Calculated properties

Q: What does HSE06 give for Ba2Ca4P2SbAs in I4mm (remark: doubtful: it includes the strain energy of another functional's geometry)?
A: The mixing energy relative to BaCa2PSb and BaCa2PAs in the P4mm structure is 1.024 meV atom⁻¹.